First-principles data

| Formula | Space group | Case | Functional | Remark | γ_surf [J/m2] |
|---|---|---|---|---|---|
| Zr2In3 | P4/m | (210) surface | r2SCAN+rVV10 | - | 1.5 |
| Pb2Ca3BaO8(010) surface | Pm, no. 6 | - | DFT (r2SCAN) | - | 1.1 |
| Sn15CH64(11-1) surface | P1, no. 1 | - | r2SCAN+rVV10 | - | 0.1 |
| Cd2HgMgSe4(001) surface | I-42m, no. 121 | - | r2SCAN+rVV10 | - | 0.6 |
| SnBeAg2Se4(001) surface | I-42m, no. 121 | - | r2SCAN+rVV10 | - | 0.5 |
| Ba3SeO6(31-1) surface | C2/m, no. 12 | - | r2SCAN+rVV10 | - | 0.8 |
| Ho2CF2(0001) surface | P-3m1, no. 164 | - | r2SCAN+rVV10 | - | 0.6 |
| Pd2Ca2Sb(11-3) surface | C2/c, no. 15 | - | DFT (r2SCAN) | - | 0.9 |
| Sn2Pd2Ce(101) surface | P21/m, no. 11 | - | DFT (r2SCAN) | - | 1.1 |
| AgPd2Li(116) surface | I4/mmm, no. 139 | - | DFT (r2SCAN) | - | 1.3 |
| Mo7Ti(113) surface | P4/mmm, no. 123 | - | DFT (r2SCAN) | - | 3.2 |
| La5Mo2O12 | C2/m | (11-1) surface | DFT (r2SCAN) | - | 1.0 |
| SnBi2Se4(0001) surface | R-3m, no. 166 | - | r2SCAN+rVV10 | - | 0.1 |
| In2Ag2GeSe6(111) surface | Cc, no. 9 | - | r2SCAN+rVV10 | - | 0.5 |
| Y3BCl3 | I4132 | (210) surface | DFT (r2SCAN) | perhaps lowered by a distortion | 0.8 |
| In31WTe16S32 | Cm | (001) surface | r2SCAN+rVV10 | - | 0.5 |